DFT-r2SCAN gives RaSi2P2 (P42mc) an average Bader volume of Ra of 29.5 Å³, an average Bader volume of Si of 16.0 Å³ and an average Bader volume of P of 30.4 Å³.

r2SCAN+rVV10 gives C4H2KN3O (P21/c) a G of 6.5 GPa, a Young's modulus of 17.6 GPa, a Poisson's ratio ν of 0.36, a density of 1.68 g/cc, a bulk modulus of 19.7 GPa and a universal anisotropic index of 4.7.

DFT-r2SCAN predicts that Ag2RhSr3 (Pnma) has a product of resistivity and electron mean free path along the least favourable axis of 38.7 ×10⁻¹⁶ Ω m².

DFT-r2SCAN gives NpPtPbO6 (P-31c) an average net Bader charge per Pb atom of 1.56 e, an average net Bader charge per Pt atom of 1.60 e, an average net Bader charge per Np atom of 2.76 e and an average net Bader charge per O atom of -0.99 e.

DFT-r2SCAN predicts that SnNi6Te2 (I4mm) has a principal component of the electric field gradient at the tin site of -2.81 ×10²¹ V/m² and an electric field gradient asymmetry η at the tin nucleus of 0.00.

DFT-r2SCAN gives InPtDy (P-62m) an unscreened plasma frequency of 3.83 eV, a √⟨v_F²⟩ of 3.75 ×10⁵ m/s, a λ × ρ0 of 15.7 ×10⁻¹⁶ Ω m², a minimum plasma energy ħω_p of 3.17 eV, a largest intraband plasma frequency of 4.90 eV and a ρλ product along the best axis of 9.35 ×10⁻¹⁶ Ω m².

DFT-r2SCAN predicts that TiHfN (C2/m) has an elastic modulus c11 of 286 GPa, an elastic modulus c12 of 125 GPa, an elastic modulus c13 of 131 GPa, an elastic modulus c22 of 385 GPa, an elastic modulus c23 of 43.7 GPa and an elastic modulus c33 of 377 GPa.

r2SCAN+rVV10 gives K2TiSe3 (C2/c) an electron effective mass for density of states calculations of 2.8 m_0, a conduction-band effective DOS at 300 K of 1.2e+20 cm^-3, a spacing of the two lowest CBs of 0.56 eV, a mh of 0.78 m_0, a valence band DOS mass of 1.9 m_0 and a Nv at 300 K of 6.7e+19 cm^-3.